compound, space group, theory, result
CsRbSiTeSe2, C2/m, r²SCAN+SOC, valence-band spin splitting Δ_v 0.00 meV; k-linear spin-splitting coefficient of the valence band 0.00 eV Å; SOC-induced conduction-band spin splitting 0.00 meV; conduction-band spin-splitting coefficient α 0.00 eV Å
LiAsF6·H2O, Imma, r²SCAN+SOC, valence-band spin splitting Δ_v 0.00 meV; k-linear spin-splitting coefficient of the valence band 0.00 eV Å; SOC-induced conduction-band spin splitting 0.00 meV; conduction-band spin-splitting coefficient α 0.00 eV Å
CsCeCuS3, Cmcm, r²SCAN+SOC, valence-band spin splitting Δ_v 0.00 meV; k-linear spin-splitting coefficient of the valence band 0.00 eV Å; SOC-induced conduction-band spin splitting 0.00 meV; conduction-band spin-splitting coefficient α 0.00 eV Å
C16H16FNO3, P21, r²SCAN+SOC, valence-band spin splitting Δ_v 0.00 meV; SOC-induced conduction-band spin splitting 0.00 meV
Sr2Sb3, P21/c, r²SCAN+SOC, valence-band spin splitting Δ_v 0.00 meV; k-linear spin-splitting coefficient of the valence band 0.00 eV Å; SOC-induced conduction-band spin splitting 0.00 meV; conduction-band spin-splitting coefficient α 0.00 eV Å
CaGaSnH, P3m1, r²SCAN+SOC, valence-band spin splitting Δ_v 0.00 meV; SOC-induced conduction-band spin splitting 15 meV
SbF4, P21/c, r²SCAN+SOC, valence-band spin splitting Δ_v 0.00 meV; k-linear spin-splitting coefficient of the valence band 0.00 eV Å; SOC-induced conduction-band spin splitting 0.00 meV; conduction-band spin-splitting coefficient α 0.00 eV Å
C3H2Cl3N3, P21/c, r²SCAN+SOC, valence-band spin splitting Δ_v 0.00 meV; k-linear spin-splitting coefficient of the valence band 0.00 eV Å; SOC-induced conduction-band spin splitting 0.00 meV; conduction-band spin-splitting coefficient α 0.00 eV Å
LiHgBr3, Cmc21, r²SCAN+SOC, valence-band spin splitting Δ_v 10 meV; SOC-induced conduction-band spin splitting 0.00 meV
YPaGe2O8, I-4m2, r²SCAN+SOC, valence-band spin splitting Δ_v 0.00 meV; SOC-induced conduction-band spin splitting 42 meV
AcMg2NbN4, Pmn21, r²SCAN+SOC, valence-band spin splitting Δ_v 17 meV; k-linear spin-splitting coefficient of the valence band 0.34 eV Å; SOC-induced conduction-band spin splitting 3 meV; conduction-band spin-splitting coefficient α 0.18 eV Å
HgAl2S4, I-4, r²SCAN+SOC, valence-band spin splitting Δ_v 16 meV; SOC-induced conduction-band spin splitting 0.00 meV
Pb8Zr5Ti3O24, Pm, r²SCAN+SOC, valence-band spin splitting Δ_v 11 meV; k-linear spin-splitting coefficient of the valence band 0.33 eV Å; SOC-induced conduction-band spin splitting 5 meV; conduction-band spin-splitting coefficient α 0.17 eV Å
C28H30O2S2, P-1, r²SCAN+SOC, valence-band spin splitting Δ_v 0.00 meV; k-linear spin-splitting coefficient of the valence band 0.00 eV Å; SOC-induced conduction-band spin splitting 0.00 meV; conduction-band spin-splitting coefficient α 0.00 eV Å
Tl3MoO3F3, R3, r²SCAN+SOC, valence-band spin splitting Δ_v 0.00 meV; SOC-induced conduction-band spin splitting 260 meV
Sr5Ti2N6, C2/c, r²SCAN+SOC, valence-band spin splitting Δ_v 0.00 meV; k-linear spin-splitting coefficient of the valence band 0.00 eV Å; SOC-induced conduction-band spin splitting 0.00 meV; conduction-band spin-splitting coefficient α 0.00 eV Å